BaLa2Rh (space group R3m, rhombohedral); r2SCAN meta-GGA; nearest neighbours (La–Rh) 2.87 Å; nearest neighbours (Ba–La) 4.28 Å
cubic diamond (carbon), As_C–P_C center; HSE06 hybrid DFT (remark: As_C–P_C(-1) is lower with its parts further apart; As_C–P_C(-2) is lower with its parts further apart; at or just beyond a band edge in HSE06); transition level above valence band (-1/-2) 5.31 eV; transition level below conduction band (-1/-2) 0.00 eV
Mg2IrIn3 (space group P63/mmc, hexagonal), 193Ir Mössbauer effect; r2SCAN meta-GGA; quadrupole splitting (Ir) -1.21 mm/s; field gradient Vzz (Ir) -7.86 ×10²¹ V/m²; field gradient's asymmetry (Ir) 0.00
Ca3LaP2N (space group Immm, orthorhombic); HSE06 + spin-orbit coupling; undoped Seebeck coefficient with scattering by density of states (900 K) -588 μV/K
Ba2Ag4InGa3 (space group P-4m2, tetragonal); r2SCAN meta-GGA; shear modulus 11.0 GPa; Young's modulus 30.9 GPa; universal anisotropy index 5.5
SrMnPF (space group P4/nmm, tetragonal); r2SCAN + spin-orbit coupling; magnetic anisotropy constant 0.28 MJ/m³
BeGeAs2 (space group I-42d, tetragonal), V_Ge defect; HSE06 hybrid DFT (remark: further charges may be stable); transition level above valence band (+1/0) 0.05 eV; transition level below conduction band (+1/0) 1.24 eV
ScZrIn2 (space group Pmmm, orthorhombic); r2SCAN meta-GGA; Neel temperature 107 K; mean field temperature 233 K; Curie Weiss temperature 208 K; magnon bandwidth 343 meV; fastest magnon speed 14 km/s